Simulation summary

When a free-standing (001) film of 6 cation layers cut from polar orthorhombic (Pca21) Hf0.5Zr0.5O2 (polar axis c, Hf and Zr in alternate planes, 1×2 cell, with 2 × (OH⁻ added on the positive face and H⁺ added on the negative face), doped with 1 Be for Hf and 1 O vacancy per 53 Å² cell, dopants in the outermost cation layer at the polarization's negative face) is calculated with one-shot HSE06 on r2SCAN+rVV10 orbitals and geometries (remark: not checked against measurements; includes a lasting rearrangement of the host), the ΔE_sol per Be, B4 BeO → m-HfO₂ is -0.128 eV per Be.
When a free-standing (001) film of 6 cation layers cut from polar orthorhombic (Pca21) ZrO2 (polar axis c, 1×2 cell, with 2 × (OH⁻ added on the positive face and H⁺ added on the negative face), doped with 1 Be for Zr and 1 O vacancy per 53 Å² cell, dopants in the outermost cation layer at the polarization's positive face) is calculated with r2SCAN+rVV10 (remark: not checked against measurements; includes a lasting rearrangement of the host), the ΔE_sol per Be, B4 BeO → m-ZrO₂ is 0.885 eV per Be.